First-principles data

## intermetallic La9ScSn2 (space group P4/mmm), gallium substitutional on tin (Ga_Sn), 1 out of 4
HSE06 results
remark: doubtful: it includes the strain energy of another functional's geometry
substitution energy: 0.95 eV

## intermetallic Zr3Pd4 (space group R-3), indium substitutional on palladium (In_Pd) (site 2 of 3), 1 out of 16
HSE06 results
substitution energy: 0.96 eV

## sodium iron hydride (NaFeH3) (space group P63/mmc), chromium substitutional on iron (Cr_Fe), 1 out of 6
HSE06 results
remark: doubtful: the cells may differ in a second way, such as a distortion that only some of them made, so their differences needn't come from the stated change
substitution energy: -3.68 eV

## NbWCo6 (space group P-6m2), Pd substituting for Co (site 1 of 2), 1 in 18
PBEsol results
substitution energy: 0.37 eV

## intermetallic ScZr9In2 (space group P4/mmm), magnesium substitutional on indium (Mg_In), 1 out of 8
r2SCAN results
substitution energy: 1.27 eV

## intermetallic Y4AuCu2Zn (space group R-3m), lithium substitutional on gold (Li_Au), 1 out of 4
optB88-vdW results
remark: doubtful: it includes the strain energy of another functional's geometry
substitution energy: 2.17 eV

## φ-AgIn2 (space group I4/mcm), Mo substituting for In, 1 in 16
r2SCAN results
remark: doubtful
substitution energy: 2.31 eV

## intermetallic MgZrPtPd (space group F-43m), zinc substitutional on magnesium (Zn_Mg), 1 out of 8
HSE06 results
substitution energy: 0.29 eV

## iron zinc antimonide (Fe3ZnSb8) (space group P2/m), tin substitutional on antimony (Sn_Sb) (site 2 of 4), 1 out of 16
r2SCAN results
remark: doubtful
substitution energy: 0.25 eV

## NbCrN (space group P4/nmm), W substituting for Cr, 1 in 8
HSE06 results
substitution energy: -0.76 eV

## GeSb4STe6 (space group P-3m1), bismuth substitutional on antimony (Bi_Sb) (next to 6 Te), 1 out of 12
r2SCAN+rVV10 results
substitution energy: -0.29 eV

## potassium chromium oxide (K3CrO8) (space group I-42m), cesium substitutional on potassium (Cs_K) (12-fold site), 1 out of 6
r2SCAN results
substitution energy: 0.32 eV